Formula & Space group & System & Theory & Remark & Electric dipole moment of one repeat length of step (positive for work function change ΔΦ < 0) [D] \\
\hline
nickel monoaluminide (NiAl) & Pm-3m, No. 221 & surface step with line direction [1-10] on the (110) plane, stepped (3 3 -1) surface, 8.6 Å terraces separated by unreconstructed monolayer-high steps, edge termination favored by PBEsol at the middle of the chemical potential range, least coordinated site Al with 7 neighbors, 0.5 Al atoms per period above the bulk-plus-terrace count & LDA on rescaled PBEsol geometries & such dipoles came out smaller than the few measured ones & 0.223 \\
nickel disilicide (NiSi2) & - & B-steps, running along a close-packed direction with triangular microfacets, on the (111) surface, fluorite structure, unreconstructed, terrace ending in a whole Si-Ni-Si layer, one layer high, from the vicinal (553) surface with terraces 14.3 Å wide, third lowest-energy edge termination in PBEsol at midway chemical potentials, whose least coordinated atom is Si with 4 neighbours, with 1 more Si atom per period than the crystal and its terraces would have & RPBE on rescaled PBEsol geometries & rough, as it depends on the slab's thickness; such dipoles came out smaller than the few measured ones & -0.316 \\
CoSi2 & - & A step (close-packed, with a square microfacet) on the (111) surface, fluorite structure, unreconstructed, terrace ending in a whole Si-Co-Si layer, one layer high, from the vicinal (335) surface with terraces 11.9 Å wide, lowest-energy edge termination in PBEsol at midway chemical potentials, whose least coordinated atom is Si with 5 neighbours, with 1 more Si atom per period than the crystal and its terraces would have & PBEsol & such dipoles came out smaller than the few measured ones & 0.264 \\